an O vacancy in amorphous In-Zn oxide (In:Zn = 1:2) (156-atom sample no. 5) was studied in r2SCAN + transition-state theory (remark: a learned potential made the glass; not checked against measurements; corrected for the glass's own relaxation), where its activation energy of the defect's diffusivity (charge +2, 100 to 400 °C) equals 1.25 eV and its log10 of the diffusivity's Arrhenius prefactor in cm²/s (charge +2, 100 to 400 °C) equals -0.5.
Within HSE06 + transition-state theory with r2SCAN prefactors, interstitial H in a non-crystalline In-Ga-Mg mixed oxide (In:Ga:Mg = 1:1:1 by moles of metal) (154-atom supercell, sample 3) (remark: a learned potential made the glass; the activation energy is too high, to judge by measurements on In-Ga-Zn oxides) is found to have an activation energy of the defect's diffusivity (charge +1, 100 to 400 °C) of 1.49 eV and a log10 of the diffusivity's Arrhenius prefactor in cm²/s (charge +1, 100 to 400 °C) of -1.0.
Within HSE06 + transition-state theory with r2SCAN prefactors, amorphous indium titanium oxide (In:Ti = 5:1 in atomic ratio) with interstitial hydrogen (155-atom supercell, sample 1) (remark: a learned potential made the glass; the activation energy is too high, to judge by measurements on In-Ga-Zn oxides; the highest saddle's energy is only estimated) is found to have an activation energy of the defect's diffusivity (charge +1, 100 to 400 °C) of 1.34 eV and a log10 of the diffusivity's Arrhenius prefactor in cm²/s (charge +1, 100 to 400 °C) of -0.9.
Within r2SCAN + transition-state theory, interstitial H in a non-crystalline In-W-Zn mixed oxide (In:W:Zn = 3:1:2 by moles of metal) (mean of the samples) (remark: a learned potential made the glass; the activation energy is too high, to judge by measurements on In-Ga-Zn oxides) is found to have an activation energy of the defect's diffusivity (charge +1, 100 to 400 °C) of 1.18 eV.